DFT results

At the DFT (PBEsol) level, the band of the C-H stretch of CH2 bonded to C and N (the higher in wavenumber of 2 such; one mode per cell) at the reacting site after the step O-H* + SiMe3(NEt2) → O-SiMe2(NEt2)* + CH4 on hydroxylated α-cristobalite SiO2(101) (single silanols, 4.9 OH/nm²) (slab model with a cell area of 1.6 nm²) (remark: such values missed their lab check in r2SCAN+rVV10; the product may have lower forms) shows a harmonic frequency of 2980 cm⁻¹. At the r2SCAN meta-GGA level, Al on Ga's site next to a vacancy of Ga in wurtzite GaN in P63mc (charge -3, C1 symmetry, local vibrational mode: the highest of 5 found about its light atoms, mainly a stretch of N-Al) shows a harmonic vibrational frequency of 860 cm⁻¹ and a ν̃_harm (¹⁴N → ¹⁵N at an N 1.79 Å from the defect Al) of 839 cm⁻¹. According to r2SCAN+rVV10, the band of the bend of OH bonded to In and Zn (the lower in wavenumber of 2 such; one mode per cell) at the reacting site before the step O-H* + O-SiH2(NHtBu)* → (O)2SiH2* + tBuNH2 (earlier: SiH2(NHtBu)2 binds at O-H and loses NHtBu as tBuNH2) on a-InGaZnO4 (6.9 OH/nm²) (slab model with a cell area of 1.2 nm²) (remark: such values missed their lab check in r2SCAN+rVV10; one small patch, and a learned potential made the glass; less sure, as it couples to atoms that were held) has a harmonic frequency of 628 cm⁻¹ and a harmonic vibrational frequency upon H-to-D isotopic substitution of 466 cm⁻¹. According to r2SCAN+rVV10, a gain peak (mostly the symmetric B-H stretch of BH2 bonded to B and N) in the infrared difference spectrum (after less before, reacting groups only, field normal to the surface, 20 cm-1 line width) of the step N-H* + B2H6 → N-B2H5* + H2 on β-Si3N4(0001) covered with NH2 (6.0 nm⁻²) and NH (6.0 nm⁻²) (slab model with a cell area of 1.5 nm²) (remark: such values missed their lab check in r2SCAN+rVV10; the product may have lower forms) has a harmonic frequency of 2523 cm⁻¹. At the rev-vdW-DF2 level, the band of the bend of GeH bonded to Ge and two Si (2 modes per cell) at the reacting site after the step PH3(g) → PH2* + H* (at two bonded surface atoms (bare Ge and bare Ge)) on (110)-oriented silicon with hydrogen surface termination outside the reaction site (slab model with a cell area of 1.3 nm²) (remark: the product may have lower forms) shows an intensity-weighted centroid of the harmonic frequencies of 555 cm⁻¹. According to DFT (PBEsol), the band of the rock of CH3 bonded to Al and Ru (the higher in wavenumber of 2 such; one mode per cell) at the reacting site after the step AlMe3 → AlMe2* + Me* on Ru(0001), with a quarter layer of O in hcp hollows (2×2) (1.0 nm² cell) (remark: such values missed their lab check in r2SCAN+rVV10; the product may have lower forms) has a harmonic frequency of 604 cm⁻¹. According to rev-vdW-DF2, the band of the bend of OH bonded to two Hf (the 3rd highest in wavenumber of 3 such; 2 modes per cell) at the reacting site after the step N-H* + MoO2Cl2 → N-MoO2Cl* + HCl on aminated monoclinic HfO2(001) with 3.8 bridging NH2 and 3.8 bridging OH per nm² (slab model with a cell area of 1.1 nm²) (remark: such values missed their lab check in r2SCAN+rVV10; the product may have lower forms) has an intensity-weighted centroid of the harmonic frequencies of 873 cm⁻¹. At the r2SCAN meta-GGA level, a Sc–C defect pair (Sc_Si–C_Si) in 4H-SiC in P63mc (4H polytype, charge -1, C1 symmetry, local vibrational mode: the 3rd highest of 5, in a phonon gap) (remark: its lab check passed, but had no case like this) shows a harmonic vibrational frequency of 680 cm⁻¹, a vibrational wavenumber in the harmonic approximation using a cell with 96 sites and a single k point of 678 cm⁻¹ and a vibrational frequency in the harmonic approximation with the defect's C labelled as ¹³C rather than ¹²C of 677 cm⁻¹.